First-principles data

Crystal, Symmetry, System, measured, Method, Result
Cu3NbSe2S2, P-42m, -, -, r²SCAN+rVV10, density ρ 4.98 g/cm^3; decomposition energy ΔE_d (compound minus competing phases) 1 meV/atom; energy of cohesion 4.48 eV atom⁻¹
tetragonal ZnBeF4 (zinc fluoroberyllate), "I4_1/a, no. 88", -, -, r2SCAN, density ρ 4.41 g/cm^3; energy of cohesion 4.44 eV atom⁻¹
hexagonal InTaS2, "P-6m2, no. 187", -, -, rev-vdW-DF2, density ρ 7.13 g/cm^3; decomposition energy ΔE_d (compound minus competing phases) -21 meV/atom; density of states at the Fermi level 0.36 per eV per atom
orthorhombic LuAlC, "Cmcm, no. 63", -, -, r2SCAN, density ρ 7.16 g/cm^3; decomposition energy ΔE_d (compound minus competing phases) 327 meV/atom; energy of cohesion 5.41 eV atom⁻¹; density of states at the Fermi level 0.45 per eV per atom
cubic dirubidium selenide, -, -, "density = 3.22 g/cm³, cohesive energy = 2.78 eV per atom (heats of formation)", r²SCAN+rVV10, density ρ 3.27 g/cm^3; decomposition energy ΔE_d (compound minus competing phases) -161 meV/atom; energy of cohesion 2.72 eV atom⁻¹
orthorhombic FeSbO4 (iron(III) antimonate), "Cmmm, no. 65", -, "FeSbO4 (rutile, P42/mnm): density = 6 g/cm³ (powder)", r2SCAN, density ρ 6.03 g/cm^3; energy of cohesion 4.69 eV atom⁻¹
orthorhombic LiRuIr2Zn2, "Amm2, no. 38", non-spin-polarized, -, r2SCAN, density ρ 12.82 g/cm^3; energy of cohesion 4.30 eV atom⁻¹; density of states at the Fermi level 0.938 per eV per atom
MgCoGe, Pnma, -, -, r2SCAN, density ρ 5.91 g/cm^3; energy of cohesion 3.63 eV atom⁻¹; density of states at the Fermi level 0.578 per eV per atom
tetragonal Ti2Si2SbTe, "P4mm, no. 99", -, -, r2SCAN, density ρ 6.12 g/cm^3; decomposition energy ΔE_d (compound minus competing phases) 62 meV/atom; energy of cohesion 4.47 eV atom⁻¹; density of states at the Fermi level 0.35 per eV per atom
tetragonal Au2InPb3, "P-4m2, no. 115", -, -, r2SCAN, density ρ 11.49 g/cm^3; decomposition energy ΔE_d (compound minus competing phases) 36 meV/atom; energy of cohesion 3.05 eV atom⁻¹; density of states at the Fermi level 0.43 per eV per atom
orthorhombic BaSbH, "Imm2, no. 44", -, -, r²SCAN+rVV10, density ρ 4.87 g/cm^3; decomposition energy ΔE_d (compound minus competing phases) 112 meV/atom; energy of cohesion 3.15 eV atom⁻¹; density of states at the Fermi level 0.11 per eV per atom
AlB2P3O12, C2, -, -, r2SCAN, density ρ 2.94 g/cm^3; decomposition energy ΔE_d (compound minus competing phases) 30 meV/atom; energy of cohesion 5.92 eV atom⁻¹
α-NaFeO2-type SrHfN2, R-3m, -, -, r²SCAN+rVV10, density ρ 8.63 g/cm^3; decomposition energy ΔE_d (compound minus competing phases) -90 meV/atom; energy of cohesion 6.23 eV atom⁻¹
thiospinel CuTi2S4, "Fd-3m, no. 227", -, -, r2SCAN, density ρ 3.84 g/cm^3; decomposition energy ΔE_d (compound minus competing phases) -35 meV/atom; energy of cohesion 4.94 eV atom⁻¹; density of states at the Fermi level 0.46 per eV per atom
trigonal CaGaSnH, "P3m1, no. 156", -, -, r²SCAN+rVV10, density ρ 4.77 g/cm^3; decomposition energy ΔE_d (compound minus competing phases) 21 meV/atom; energy of cohesion 3.25 eV atom⁻¹
monoclinic K6Ti2O7, "P2_1/c, no. 14", -, -, r²SCAN+rVV10, density ρ 2.62 g/cm^3; decomposition energy ΔE_d (compound minus competing phases) 12 meV/atom; energy of cohesion 4.81 eV atom⁻¹
orthorhombic TlMgCl3 (thallium magnesium trichloride), "Pnma, no. 62", -, -, r²SCAN+rVV10, density ρ 4.62 g/cm^3; decomposition energy ΔE_d (compound minus competing phases) 11 meV/atom; energy of cohesion 3.46 eV atom⁻¹
monoclinic Rb2NbVO6, "C2/m, no. 12", -, -, PBEsol, density ρ 4.00 g/cm^3
CsGaS2-mC16, -, -, -, r²SCAN+rVV10, density ρ 3.67 g/cm^3; decomposition energy ΔE_d (compound minus competing phases) 26 meV/atom; energy of cohesion 3.75 eV atom⁻¹
monoclinic SbN2F7, "Cm, no. 8", -, -, r²SCAN+D4, density ρ 3.40 g/cm^3
Mg6Hg4Cd, Ibam, -, -, r2SCAN, density ρ 7.46 g/cm^3; decomposition energy ΔE_d (compound minus competing phases) 37 meV/atom; energy of cohesion 1.37 eV atom⁻¹; density of states at the Fermi level 0.33 per eV per atom
reedmergnerite (NaSi3BO8), -, -, density = 2.78 g/cm³ (reedmergnerite), r2SCAN, density ρ 2.78 g/cm^3; decomposition energy ΔE_d (compound minus competing phases) 0 meV/atom; energy of cohesion 6.25 eV atom⁻¹
cubic CoSb3 (cobalt triantimonide), "Im-3, no. 204", -, "density = 7.64 g/cm³ (skutterudite, 298 K, X-ray density)", r2SCAN, density ρ 7.59 g/cm^3; decomposition energy ΔE_d (compound minus competing phases) -74 meV/atom; energy of cohesion 3.23 eV atom⁻¹
orthorhombic Y5AlGe2, "Ama2, no. 40", -, -, r2SCAN, density ρ 4.91 g/cm^3; decomposition energy ΔE_d (compound minus competing phases) 14 meV/atom; energy of cohesion 4.72 eV atom⁻¹; density of states at the Fermi level 0.50 per eV per atom